Computed values

crystal, space group, theory, result
cubic Ti3Cu2O, #213, DFT-r2SCAN, distance between the nearest titanium and oxygen atoms 2.10 Å; minimum Cu–Cu interatomic distance 2.48 Å
Lu6Co30P19, P-6, DFT-r2SCAN, distance between the nearest cobalt and phosphorus atoms 2.10 Å; distance between the nearest lutetium and phosphorus atoms 2.75 Å
monoclinic Na3Ca2WO6, #12, r2SCAN+U, distance between the nearest tungsten and oxygen atoms 1.93 Å; distance between the nearest calcium and oxygen atoms 2.31 Å; distance between the nearest sodium and oxygen atoms 2.36 Å
monoclinic Pd2Pt3In2, #12, DFT-r2SCAN, distance between the nearest platinum and indium atoms 2.75 Å; minimum Pd–Pd interatomic distance 2.80 Å; minimum Pt–Pt interatomic distance 2.81 Å
monoclinic CuBe2Cl6, #15, r2SCAN+U+rVV10, distance between the nearest beryllium and chlorine atoms 2.02 Å; distance between the nearest copper and chlorine atoms 2.28 Å
tetragonal TaPt3Zn2, #123, DFT-r2SCAN, distance between the nearest platinum and zinc atoms 2.65 Å; distance between the nearest tantalum and platinum atoms 2.81 Å
rhombohedral CaBi2Al2O7, #155, DFT-r2SCAN, distance between the nearest aluminum and oxygen atoms 1.75 Å; distance between the nearest bismuth and oxygen atoms 2.08 Å; distance between the nearest calcium and oxygen atoms 2.43 Å
triclinic CoCrPaO6, #2, r2SCAN+U, distance between the nearest chromium and oxygen atoms 1.62 Å; distance between the nearest cobalt and oxygen atoms 1.99 Å; distance between the nearest protactinium and oxygen atoms 2.02 Å
monoclinic Rb3Ce2USe6, #12, r2SCAN+rVV10, distance between the nearest uranium and selenium atoms 2.97 Å; distance between the nearest cerium and selenium atoms 3.00 Å; distance between the nearest rubidium and selenium atoms 3.44 Å
hexagonal GdPd2Al3, #191, DFT-r2SCAN, distance between the nearest palladium and aluminum atoms 2.62 Å; distance between the nearest gadolinium and palladium atoms 3.11 Å
UO2(OH)2, Pbca, r2SCAN+rVV10, distance between the nearest oxygen and hydrogen atoms 0.98 Å; distance between the nearest uranium and oxygen atoms 1.80 Å
monoclinic Zn5GaAl6, #10, DFT-r2SCAN, minimum Zn–Zn interatomic distance 2.75 Å; minimum Al–Al interatomic distance 2.77 Å; distance between the nearest zinc and aluminum atoms 2.77 Å; distance between the nearest gallium and aluminum atoms 2.80 Å
tetragonal SrAuZn2Al, #107, DFT-r2SCAN, distance between the nearest gold and aluminum atoms 2.52 Å; distance between the nearest zinc and aluminum atoms 2.58 Å; distance between the nearest strontium and gold atoms 3.38 Å
NaScGe2Cl8, P-1, r2SCAN+rVV10, distance between the nearest germanium and chlorine atoms 2.29 Å; distance between the nearest scandium and chlorine atoms 2.44 Å; distance between the nearest sodium and chlorine atoms 2.72 Å
tetragonal RhPd4Pt5, #123, DFT-r2SCAN, distance between the nearest rhodium and platinum atoms 2.73 Å; minimum Pd–Pd interatomic distance 2.76 Å; minimum Pt–Pt interatomic distance 2.76 Å
monoclinic YbInBr4, #10, r2SCAN+rVV10, distance between the nearest ytterbium and bromine atoms 2.80 Å; distance between the nearest indium and bromine atoms 3.04 Å
orthorhombic IrPd2Al4, #65, DFT-r2SCAN, distance between the nearest iridium and aluminum atoms 2.58 Å; distance between the nearest palladium and aluminum atoms 2.58 Å
hexagonal MoSn2, #180, DFT-r2SCAN, minimum Mo–Mo interatomic distance 2.76 Å; distance between the nearest molybdenum and tin atoms 2.86 Å
cubic Nb6MoRh, #200, DFT-r2SCAN, minimum Nb–Nb interatomic distance 2.59 Å; distance between the nearest niobium and molybdenum atoms 2.89 Å; distance between the nearest niobium and rhodium atoms 2.90 Å
rhombohedral SrNi4P2, #166, DFT-r2SCAN, distance between the nearest nickel and phosphorus atoms 2.22 Å; distance between the nearest strontium and phosphorus atoms 3.14 Å
La8Co2Ru, C2/m, DFT-r2SCAN, distance between the nearest lanthanum and cobalt atoms 2.52 Å; distance between the nearest lanthanum and ruthenium atoms 2.70 Å
monoclinic Ag6Zn3In, #11, DFT-r2SCAN, distance between the nearest silver and zinc atoms 2.66 Å; minimum Ag–Ag interatomic distance 2.81 Å; distance between the nearest silver and indium atoms 2.89 Å
tetragonal Ta3VMo4, #123, DFT-r2SCAN, distance between the nearest vanadium and molybdenum atoms 2.70 Å; distance between the nearest tantalum and molybdenum atoms 2.77 Å
cubic CePu2O4, #227, r2SCAN+U, distance between the nearest cerium and oxygen atoms 2.35 Å; distance between the nearest plutonium and oxygen atoms 2.39 Å
Sr2Ag4Al3, Fmmm, DFT-r2SCAN, minimum Al–Al interatomic distance 2.76 Å; distance between the nearest silver and aluminum atoms 2.78 Å; distance between the nearest strontium and silver atoms 3.20 Å
rhombohedral Ba7Rh(BO3)6, #148, DFT-r2SCAN, distance between the nearest boron and oxygen atoms 1.36 Å; distance between the nearest rhodium and oxygen atoms 2.03 Å; distance between the nearest barium and oxygen atoms 2.64 Å
monoclinic CeAu2Cl6, #15, r2SCAN+rVV10, distance between the nearest gold and chlorine atoms 2.30 Å; distance between the nearest cerium and chlorine atoms 2.52 Å
tetragonal Ni5Zn4In, #123, DFT-r2SCAN, distance between the nearest nickel and zinc atoms 2.47 Å; distance between the nearest nickel and indium atoms 2.71 Å
Sr3Pd2Zn4, C2/m, DFT-r2SCAN, distance between the nearest palladium and zinc atoms 2.54 Å; distance between the nearest strontium and zinc atoms 3.29 Å; distance between the nearest strontium and palladium atoms 3.31 Å
hexagonal Sc6MnIn2, #189, DFT-r2SCAN, distance between the nearest scandium and manganese atoms 2.75 Å; distance between the nearest scandium and indium atoms 3.10 Å
RbLaCu2F8, I422, r2SCAN+U, distance between the nearest copper and fluorine atoms 1.89 Å; distance between the nearest lanthanum and fluorine atoms 2.43 Å; distance between the nearest rubidium and fluorine atoms 2.78 Å
orthorhombic TiNb2Mo, #71, DFT-r2SCAN, distance between the nearest niobium and molybdenum atoms 2.70 Å; distance between the nearest titanium and molybdenum atoms 2.81 Å